Computed values

Calculations on a (10-10) film of ScPd2Sn (about 12 Å thick (on the ordered crystal's own axes)) with DFT (r2SCAN) yield a DOS near EF (about ±0.2 eV) of 0.497 states/eV per atom. With DFT (r2SCAN), we obtain for a neutral Al vacancy (site 1 of 6) in PtNi2Cu3Al6 [P4mm] (48-atom cell, from the pure elements) a formation energy of 1.93 eV. Calculations on a neutral Sr-on-Ba antisite (next to 4 Ba and 4 Sr) in Ba5Sr4 [I4/mmm] (27-atom cell) with hybrid DFT (HSE06) yield a DOS near EF (about ±0.4 eV) of 1.247 states/eV per atom. With DFT (PBEsol), we obtain for MnGaB [Cmmm] a lowest q = 0 optical phonon frequency ν_opt (minus sign if imaginary) of 67.46 cm^-1. Calculations on LiSbF6 [R-3] with DFT (PBEsol) yield a heat of formation of -2.53 eV per atom. Calculations on a neutral bismuth-on-zirconium antisite defect (site 1 of 2) in Bi2Ni4Zr3Sb2 [Fmm2] (vs. pure elements, 33 atoms/cell) with DFT (r2SCAN) yield a formation energy of 3.58 eV. With HSE06+D3, we obtain for a 2D sheet of TeP2O6F2 [P-3] (1-layer-thick film) a theoretical electronic band gap of 5.36 eV. With DFT (r2SCAN), we obtain for Ag2CuAsS4 [C2] a volumetric mass density of 4.784 g/cm3, an average nearest-neighbor distance of 2.310 angstrom, an average bond length from Cu to its 4 closest atoms of 2.277 angstrom and an average bond length from Ag to its 4 closest atoms of 2.553 angstrom.